According to LDA, HfFeSi (Pnma) (on the lattice of HfPdSi) has a theoretical band gap of 0.0 eV.